## stannite Cu₂CdSiTe₄, neutral copper vacancy, at the Cu-rich extreme
r2SCAN+rVV10 results
formation energy before geometry optimization: 0.33 eV